{"compound": "triclinic WO3", "space_group": "P-1", "system": "(001) surface", "method": "r²SCAN+rVV10", "remark": "the crystal distorts in a learned potential", "electron affinity χ from a semilocal functional [eV]": 6.22, "semilocal IP [eV]": 8.49, "expt.": "WO3 (P21/c): electron affinity = 6.4 eV"}
{"compound": "VGaI2Br", "space_group": "Cmcm", "system": "(010)-oriented surface", "method": "r²SCAN+rVV10", "remark": "about 0.6 eV less on a face of like energy; the crystal distorts in a learned potential", "electron affinity χ from a semilocal functional [eV]": 4.13, "semilocal IP [eV]": 5.28}
{"compound": "MoW3S8", "space_group": "P-6m2", "system": "(0001)-oriented surface", "method": "r²SCAN+rVV10", "electron affinity χ from a semilocal functional [eV]": 4.37, "semilocal IP [eV]": 5.31}
{"compound": "V5Ag8Na2Rb3Cs2O20", "space_group": "I222", "system": "(100)-oriented surface", "method": "r²SCAN+rVV10", "electron affinity χ from a semilocal functional [eV]": 3.47, "semilocal IP [eV]": 5.42}
{"compound": "HfBaN2", "space_group": "P2_1/c", "system": "(100)-oriented surface", "method": "r²SCAN+rVV10", "electron affinity χ from a semilocal functional [eV]": -0.05, "semilocal IP [eV]": 1.89}
{"compound": "GdTaO4", "space_group": "P21/c", "system": "(100) surface", "method": "r2SCAN", "remark": "about 1.4 eV more on a face of like energy", "electron affinity χ from a semilocal functional [eV]": 1.71, "semilocal IP [eV]": 5.82}
{"compound": "Al12CaSi4O27", "space_group": "P-3", "system": "(11-22)-oriented surface", "method": "r²SCAN+rVV10", "electron affinity χ from a semilocal functional [eV]": 1.69, "semilocal IP [eV]": 8.14}
{"compound": "VTe4", "space_group": "P4/mcc", "system": "(110)-oriented surface", "method": "r²SCAN+rVV10", "electron affinity χ from a semilocal functional [eV]": 4.29, "semilocal IP [eV]": 4.54}
{"compound": "NaLiCdSnS4", "space_group": "P2/m", "system": "(112) surface", "method": "r²SCAN+rVV10", "electron affinity χ from a semilocal functional [eV]": 4.75, "semilocal IP [eV]": 5.52}
{"compound": "Mo2Ra3O9", "space_group": "Cm", "system": "(010)-oriented surface", "method": "r²SCAN+U", "remark": "a learned potential puts a cut that couldn't be used 0.25 J/m² lower", "electron affinity χ from a semilocal functional [eV]": 2.86, "semilocal IP [eV]": 5.58}
{"compound": "CsGaSe2O8", "space_group": "R-3", "system": "(0001)-oriented surface", "method": "r²SCAN+rVV10", "electron affinity χ from a semilocal functional [eV]": 2.06, "semilocal IP [eV]": 6.11}
{"compound": "V2O5", "space_group": "C2/m", "system": "(001)-oriented surface", "method": "r²SCAN+rVV10", "electron affinity χ from a semilocal functional [eV]": 6.83, "semilocal IP [eV]": 8.80, "expt.": "V2O5 (Pmmn): electron affinity = 6.46 eV"}
{"compound": "Cd4NO3F7", "space_group": "Pcca", "system": "(010)-oriented surface", "method": "r²SCAN+rVV10", "electron affinity χ from a semilocal functional [eV]": 6.47, "semilocal IP [eV]": 8.52}
{"compound": "Sc2Zn2O5", "space_group": "R3m", "system": "(11-20)-oriented surface", "method": "r2SCAN", "electron affinity χ from a semilocal functional [eV]": 2.31, "semilocal IP [eV]": 5.35}
{"compound": "Ga3Al2O10As", "space_group": "Pmn2_1", "system": "(010)-oriented surface", "method": "r²SCAN+rVV10", "electron affinity χ from a semilocal functional [eV]": 5.19, "semilocal IP [eV]": 9.00}
{"compound": "SnZnLiSbO6", "space_group": "Pnn2", "system": "(100)-oriented surface", "method": "r²SCAN+rVV10", "electron affinity χ from a semilocal functional [eV]": 3.19, "semilocal IP [eV]": 6.05}